First-principles data

Compound  Space group  System  Functional  Remark  Result
MoReS2Te2  Imm2  +1% biaxial strain in the (010) plane  DFT-PBEsol  -  calculated band gap 0.00 eV
PbSi3C4  P3m1  -  DFT (LDA)  -  lowest optical phonon at the zone centre (negative if imaginary) 101.0 cm⁻¹
VCo2Li3O6  C2/m  uniaxial [010] strain of -1%  DFT-PBEsol  -  largest spin moment on one atom 1.504 μB; energy relative to the unstrained cell 0.860 meV/atom; uniaxial stress, positive in tension -3.108 GPa
spinel dimagnesium silicate  -  -  PBE+D4  doubtful: it includes the strain energy of another functional's geometry  energy relative to the Pnma structure 79.22 meV/atom